Within HSE06, orthorhombic Ge3SiC2 (Imm2) is found to have a DOS near EF (about ±0.2 eV) of 0.148 states/eV per atom.
Within SOGGA, MgZnLa2Sn2 (Immm) is found to have a DOS near EF (about ±0.2 eV) of 0.520 states/eV per atom.
monoclinic NiHf2Si2 (C2/m) (+1.2% biaxial strain in the (001) plane) was studied in LDA, where its DOS near EF (about ±0.2 eV) equals 0.525 states/eV per atom.
orthorhombic RhCu3Nb4 (Pmmm) (on the lattice of Nb4Ir3Rh) was studied in r2SCAN, where its DOS near EF (about ±0.2 eV) equals 0.851 states/eV per atom.